Calculated properties

r²SCAN+rVV10 run on Hg3S2I2 (space group Imma) finished: effective mass of electrons = 0.25 m_e
r²SCAN+rVV10 run on Na2AmCl6 (space group P42/mnm) finished: average volume per atom = 27.3 Å³/atom
DFT (r2SCAN) run on Ti4AlGeC2 (space group P-6m2) finished: R at λ = 450 nm = 45 %, R at λ = 550 nm = 46 %, R at λ = 633 nm = 49 %, R at λ = 650 nm = 50 %
DFT (r2SCAN) run on RaLa2F8 (space group C2/m, No. 12) finished: density of states effective mass for electrons = 44 m_e, NC (300 K) = 7.3e+21 cm^-3, energy separation between the two lowest conduction bands = 0.00 eV, effective mass (holes) = 2.6 m_e, hole DOS mass mdh = 6.6 m_e, effective density of states in the valence band at 300 K = 4.3e+20 cm^-3
DFT (r2SCAN) run on AcAm3N4 (space group Cmmm, No. 65) finished: average volume per atom = 16.8 Å³/atom
DFT (r2SCAN) run on MgPt2In4 (space group R-3m) finished: Pt 5d projected DOS at the Fermi level (states/eV per Pt atom) = 0.22, In 5s projected DOS at the Fermi level (states/eV per In atom) = 0.073, In 5p projected DOS at the Fermi level (states/eV per In atom) = 0.44
r²SCAN+U run on MnAsO2 (space group P-1, No. 2) finished: ΔEf = -1.35 eV/atom
DFT (r2SCAN) run on Fe6Ge2C (space group P4/mmm, No. 123) finished: saturation magnetisation μ_0M_s = 0.65 T, spin polarization ratio at the Fermi level = 18 %